r²SCAN ΔSCF on r²SCAN+rVV10 geometries run on bare Rh(111) slab, surface Rh atom (bonded to 9 Rh, and to Cl of the adsorbate; level with the adsorbate-free surface's top heavy atom; one of 3 alike) beside reacted ClF3 (split into Cl (on Rh) and 3 × F (on Rh)), coverage 1.01 per nm² (remark: its lab check passed, but had no case like this; other products may be lower) finished: binding energy Eb of the rhodium 3d5/2 level with respect to the Fermi energy after calibration to one experimental line = 306.85 eV, Rh 3d5/2 BE shift from the substrate signal = -0.37 eV, initial-state part of BE(Rh 3d5/2) − BE(substrate Rh 3d5/2) = -0.42 eV, ΔBE_final(Rh 3d5/2) vs. substrate peak = 0.05 eV